{"formula": "Ru diffusion along the coincidence interface of Cu(111) with Ti-terminated TiN(111)", "case": "matched at 4:3 surface cells, rotated by 30°, TiN strained by -2.4% and -2.4%", "xc": "PBEsol", "remark": "the same calculation in r2SCAN missed its lab check; an idealized interface; may depend on the cell's width", "ΔE_seg (reference: most stable solute site in bulk Cu, negative = segregation favored) [eV]": -0.92}
{"formula": "SiH2Cl2 adsorbed on fluorinated α-Al2O3(0001), with 5.1 terminal F and 5.1 bridging F per nm²", "case": "coverage 0.73 per nm², intact", "xc": "ωB97M-V//r2SCAN+rVV10", "remark": "not checked against measurements; at best metastable, as a reacted form is lower in r2SCAN+rVV10", "adsorption energy E_ads (negative = exothermic) [eV]": -0.52}
{"formula": "amorphous indium zinc oxide with an atomic In:Zn ratio of 1:2", "case": "In atom (neighbours O at 2.04, 2.09, 2.09, 2.21 and 2.26 Å; nearest metal Zn at 2.94 Å; 2.78 Å from the defect) at interstitial H (charge +1; as a hydroxyl; nearest metals Zn at 2.3 Å, Zn at 2.4 Å, Zn at 2.5 Å, In at 2.6 Å and Zn at 2.7 Å)", "xc": "LAK ΔSCF on r2SCAN geometries", "remark": "not checked against measurements; a learned potential made the glass; includes a lasting rearrangement of the glass; without the cell's charged background, about 0.2 eV higher per unit of positive charge", "In 3d core-level shift (CLS) from the mean In binding energy in the pristine film [eV]": 0.12}
{"formula": "reaction CoCp2(g) + 1/3 (CH3)2NNH2(g) → Co(s) + 2 CpH(g) + 2/3 HCN(g)", "xc": "ωB97M(2) with measured sublimation enthalpies", "remark": "the same calculation in ωB97M-V missed its lab check", "298 K reaction enthalpy [eV]": 1.63}
{"formula": "bare β-Si3N4(0001)", "case": "reaction Ti(NMe2)3* → Ti(NMe2)2* + NMe2* (further dissociation; following Ti(NMe2)4 → Ti(NMe2)3* + NMe2*; the grafted Ti is bonded to three N of the surface), 1.50 nm² cell", "xc": "HSE06-D3(BJ)//r2SCAN+rVV10", "remark": "not checked against measurements; the saddle may be that of another motion", "energy barrier from the path's initial state [eV]": 0.65, "reverse activation energy [eV]": 0.00}
{"formula": "entrance-channel complex of the gas-phase MoO(OH)2Cl2 + H2O → MoO(OH)3Cl + HCl protolysis", "case": "multiplicity = 1", "xc": "PW6B95-D3(BJ)//ωB97X-D3(BJ)", "remark": "not checked against measurements", "ΔH(298 K) relative to separated reactants [kJ/mol]": -40.0}
{"formula": "Os", "sg": "P63/mmc", "case": "substitutional Te solute on the Os site at the (0001) deformation fault (I2)", "xc": "r²SCAN", "Bader charge of Te at the site nearest the fault plane [e]": 0.28, "nearest-neighbour distance of Te at the site closest to the fault plane [angstrom]": 2.765, "Bader charge on Te in the bulk-like region far from the fault [e]": 0.38, "dNN(Te) far from the fault [angstrom]": 2.733, "V_rel (far from the fault) [Å³]": 5.6}
{"formula": "Ag at the Σ3 (111)[1-10] STGB of W (bcc)", "case": "substitutional at W site, 5.75 solute atoms/nm²", "xc": "LAK + Landauer transport", "remark": "the same calculation in r2SCAN missed its lab check on pure metals' clean boundaries; may not be converged", "increase in resistance-area product over the clean boundary [fΩ m²]": 0.6, "specific resistance [fΩ m²]": 2.28, "average electron reflection coefficient [%]": 62.7, "specific Landauer conductance (per unit area) [×10¹⁵ S/m²]": 0.2750}
{"formula": "near-interface Si dangling bond with three O neighbours in SiO2/Si(001) (model 3)", "case": "3.6 Å into the amorphous SiO2 from interface 2, total charge 0, reaction: Si-H + NH3 → Si-NH2 + H2", "xc": "HSE06", "remark": "one path at one site in one model; an end point may not be fully relaxed; the products have a lower arrangement; not checked against measurements", "product-state energy referenced to the isolated neutral passivated defect and gaseous NH3 [eV]": -0.02}
{"formula": "monoclinic-phase HfO2(001) capacitor with Ti3AlC(001) electrodes", "case": "O atom (bonded to 1 Ti at 1.99 Å and 2 Hf at 2.00 to 2.21 Å; 3.2 Å from the defect's centre; 1.9 Å into the monoclinic HfO2(001) from the electrode's outer plane) at C on O's site (1.5 Å outside the electrode's outer plane) in a stack", "xc": "LAK ΔSCF on r2SCAN geometries", "remark": "atoms' shifts narrowly missed their lab check; one small model of the interface; atoms move off their sites; the stack's own moments are left out; the oxide's binding energies are probably too high", "O 1s core-electron binding energy (CEBE) from the Fermi level, with one-line calibration to experiment [eV]": 530.56}
{"formula": "clean GaAs(110) surface under −3.0% in-plane strain", "case": "neutral Zn atom on Ga's site, surface cell area 1.27 nm²", "xc": "rev-vdW-DF2//r2SCAN+rVV10", "remark": "r2SCAN+rVV10 missed its lab check", "surface segregation energy from the 6th atomic layer, negative if favorable [eV]": 0.02, "segregation energy from the sixth atomic layer to the second atomic layer, negative if favourable [eV]": -0.02, "subsurface segregation energy from layer 6 to layer 3, negative if favored [eV]": 0.04, "E_seg, 6th → 4th layer (negative if favorable) [eV]": 0.00}
{"formula": "zinc-blende GaSb", "sg": "F-43m", "case": "Si on Sb's site next to interstitial H, charge 0, C3v symmetry, local vibrational mode: the highest of 4, mainly a stretch of Si-H", "xc": "PBEsol at r2SCAN's lattice", "remark": "rough, as the stretch pulls hard on its neighbours", "harmonic vibrational frequency (64-site supercell, single k-point) [cm⁻¹]": 1827}